Calculated properties

Formula  Space group  Case  Theory  Remark  Lowest principal value of the saddle's elastic dipole less the ground state's orientation average (positive if it expands the crystal) [eV]  Middle principal value of the saddle's elastic dipole less the ground state's orientation average (positive if it expands the crystal) [eV]  Highest principal value of the saddle's elastic dipole less the ground state's orientation average (positive if it expands the crystal) [eV]
4H-SiC  P6$_3$mc, hexagonal  vacancy-mediated B diffusion on the C sublattice, path: the lowest for long-range travel within one plane, charge +1  HSE06  a rival form or path lies close; not checked against measurements  -12.1  -1.7  23.9
diamond cubic Si  Fd-3m  S migration by the interstitial mechanism, path: the lowest for long-range travel, charge 0  HSE06  the same calculation in r2SCAN missed its lab check  -9.5  -3.1  11.3
monoclinic Ga$_2$O$_3$  -  diffusion of interstitial Fe, path: the lowest for long-range travel along one line, charge +2  r2SCAN  a rival form or path lies close; the supercell may bias an open shell's anisotropy; not checked against measurements  -11.5  -8.9  4.5
Rh  Fm-3m  Zn migration by the vacancy mechanism, path: the lowest for long-range travel, on Rh's site, paired with a vacancy of Rh  RPBE  a rival form or path lies close; the same calculation in PBEsol missed its lab check  -0.4  0.4  10.0
HfO2  Pca21  C migration by the vacancy mechanism, path: the lowest for long-range travel along one line, on O's site, paired with a vacancy of O, charge 0  r2SCAN  a rival form or path lies close; not checked against measurements  -2.7  9.1  14.3
ordered Hf$_{0.5}$Zr$_{0.5}$O$_2$  Pc, monoclinic  diffusion of interstitial In, an ordered alloy, path: the lowest for long-range travel along one line, charge +3  PBEsol  depends on the cell's size; a rival form or path lies close; not checked against measurements  -11.1  1.7  12.6
wurtzite AlN  -  diffusion of interstitial Pd, path: the lowest for long-range travel within one plane, charge 0  HSE06  not checked against measurements  0.6  3.4  7.8
body-centered cubic Nb  -  diffusion of interstitial B, path: the lowest for long-range travel  RPBE  an unconfirmed saddle; the same calculation in PBEsol missed its lab check  -6.6  3.8  3.8
cubic BAs  F-43m  N migration by the interstitial mechanism, path: the lowest for long-range travel, charge -1  r2SCAN  a rival form or path lies close; not checked against measurements  -9.4  -0.2  12.0
MgO  Fm$\bar{3}$m, cubic  vacancy-mediated Ti diffusion on the Mg sublattice, path: the lowest for long-range travel, charge 0  HSE06  not checked against measurements  2.2  6.8  18.0
zincblende GaAs  -  diffusion of interstitial P, path: the lowest for long-range travel, charge +1  HSE06  a rival form or path lies close; the same calculation in r2SCAN missed its lab check  -6.2  0.4  5.4
zincblende ZnSe  F$\bar{4}$3m, cubic  diffusion of interstitial H, path: the lowest for long-range travel, charge +1  PBEsol  not checked against measurements  -5.6  -0.9  -0.8
corundum (Al$_2$O$_3$)  -  vacancy-mediated F diffusion on the O sublattice, path: the lowest for long-range travel, charge +3  HSE06  the pair may not be bound; a rival form or path lies close; not checked against measurements  -4.7  2.1  12.7
fluorite-type CoSi2  Fm-3m  Ga migration by the vacancy mechanism, path: the lowest for long-range travel, on Co's site, paired with a vacancy of Co  r2SCAN  not checked against measurements  5.8  11.2  12.6
diamond (C)  -  diffusion of interstitial Na, path: the lowest for long-range travel, charge +1  r2SCAN  this method missed its lab check  -28.3  18.5  18.5
monoclinic ZrO$_2$  P2$_1$/c, monoclinic  diffusion of interstitial Pd, path: the lowest for long-range travel within one plane, charge 0  PBEsol  not checked against measurements  2.1  13.0  23.2